Calculations on C14H26Cl4Hg2N2O4P2S2 (P-1) with r2SCAN+rVV10 yield a V_zz at the S nucleus of -16.4 ×10²¹ V/m², a S-site field-gradient asymmetry parameter of 0.82, an unsigned quadrupole coupling constant (QCC) of S of 27.6 MHz and a highest NQR transition frequency for S of 15.3 MHz.
Calculations on CoSn3Te (P21, #4) with r2SCAN+rVV10 yield a V_zz at the Co nucleus of -3.10 ×10²¹ V/m², a Co-site field-gradient asymmetry parameter of 0.09, an unsigned quadrupole coupling constant (QCC) of Co of 31.5 MHz, a highest NQR transition frequency for Co of 6.73 MHz, a V_zz at the Te nucleus of -5.96 ×10²¹ V/m² and a Te-site field-gradient asymmetry parameter of 0.98.
With DFT-r2SCAN, we obtain for Sc6MgNi5 (Cmmm) a V_zz at the Mg nucleus of 0.24 ×10²¹ V/m², a Mg-site field-gradient asymmetry parameter of 0.06, an unsigned quadrupole coupling constant (QCC) of Mg of 1.16 MHz and a highest NQR transition frequency for Mg of 0.349 MHz.
With DFT-r2SCAN, we obtain for erbium monosilicide (ErSi) (Cmcm, #63) a V_zz at the Si nucleus of -2.70 ×10²¹ V/m² and a Si-site field-gradient asymmetry parameter of 0.61.